{"formula": "Si(110) covered with hydrogen except at the reacting site", "case": "band of the bend of SiH bonded to three Si (mixed with the bend of SiH bonded to Ge and two Si; one mode per cell) at the reacting site before the step SiH2Cl2(g) → SiHCl2* + H* (at two bonded surface atoms (bare Ge and bare Ge)), simulation cell of 1.3 nm²", "xc": "rev-vdW-DF2", "harmonic wavenumber [cm-1]": 617}
{"formula": "alpha-quartz silica", "sg": "P3_221", "case": "C replacing Si next to Sn replacing Si, charge 0, C1 symmetry, local vibrational mode: the 2nd highest of 5, in a phonon gap", "xc": "r²SCAN", "remark": "its lab check passed, but had no case like this; the structure may be metastable in r2SCAN", "harmonic wavenumber [cm-1]": 1008, "harmonic wavenumber (¹³C in place of ¹²C at the defect's C) [cm-1]": 991, "harmonic wavenumber (¹⁸O in place of ¹⁶O at a nearby O) [cm-1]": 978}
{"formula": "sapphire (alumina)", "case": "interstitial N atom, charge 0, C1 symmetry, local vibrational mode: the only one found about its light atoms, mainly a stretch of O-N", "xc": "r²SCAN", "remark": "its lab check passed, but had no case like this", "harmonic wavenumber [cm-1]": 1322, "harmonic wavenumber (¹⁵N in place of ¹⁴N at the defect's N) [cm-1]": 1300, "harmonic wavenumber (¹⁸O in place of ¹⁶O at an O 1.33 Å from the defect's N) [cm-1]": 1286}
{"formula": "o-hafnium oxide", "sg": "Pca2_1", "case": "Si replacing Hf next to an interstitial H atom, charge +1, C1 symmetry, local vibrational mode: the 2nd highest of 2, a bend or wag of H across its bond to O", "xc": "r²SCAN", "harmonic wavenumber [cm-1]": 1211, "harmonic wavenumber (D in place of the defect's H) [cm-1]": 892, "harmonic wavenumber (¹⁸O in place of ¹⁶O at an O 0.98 Å from the defect's H) [cm-1]": 1207}
{"formula": "4H-silicon carbide", "sg": "P6_3mc", "case": "B replacing Si next to an interstitial H atom, 4H polytype, charge 0, C3v symmetry, local vibrational mode: the 3rd highest of 3, a bend or wag of H across its bond to C, 2-fold degenerate, in a phonon gap", "xc": "RPBE at r2SCAN's lattice", "remark": "its lab check passed, but had no case like this", "harmonic wavenumber (96-site cell, one k-point) [cm-1]": 631}
{"formula": "β-Si3N4(0001) covered with NH2 (6.0 nm⁻²) and NH (6.0 nm⁻²)", "case": "band of the rock of NH2 bonded to Si (one mode per cell) at the reacting site before the step N-MoCl4* + NH3 → N-MoCl3(NH2)* + HCl (earlier: MoCl5 binds at N-H and loses Cl as HCl; one surface proton had also moved), simulation cell of 1.5 nm²", "xc": "GGA-PBEsol", "remark": "such values missed their lab check in r2SCAN+rVV10; less sure, as it couples to atoms that were held", "harmonic wavenumber [cm-1]": 869}
{"formula": "NH2/OH/NH-terminated amorphous Si2N2O (1.7, 3.4 and 3.4 groups/nm², respectively)", "case": "band of the O-H stretch of hydrogen-bonded OH bonded to Si (the higher in wavenumber of 2 such; one mode per cell), simulation cell of 1.2 nm²", "xc": "rev-vdW-DF2", "remark": "such values missed their lab check in r2SCAN+rVV10; one small patch, and a learned potential made the glass", "harmonic wavenumber [cm-1]": 3521}
{"formula": "uncovered (0001) face of ruthenium", "case": "band of the symmetric Ru-O stretch of O bonded to C and three Ru (mixed with the skeletal bend at Ru bonded to O and 9 Ru; motion of the slab's own bonds; one mode per cell) at the reacting site before the step OMe* + H* → MeOH (earlier: MeOH dissociates at a bond to H), simulation cell of 1.0 nm²", "xc": "r2SCAN+rVV10", "remark": "such values missed their lab check in r2SCAN+rVV10", "harmonic wavenumber [cm-1]": 350, "harmonic wavenumber with D in place of H [cm-1]": 333}